DFT results

Compound & Space group & Case & Theory & Remark & Result \\
\hline
(01-12) Cr2(SO4)3 surface & R-3, #148 & O termination above O and O, from the bulk band edges & HSE06 hybrid DFT & - & electron affinity (EA) 5.0 eV \\
polar orthorhombic HfO2 & - & interstitial boron diffusion, 1- charge state & RPA+ on HSE06's orbitals & this method missed its lab check & migration energy along the [1 0 0] direction 1.19 eV \\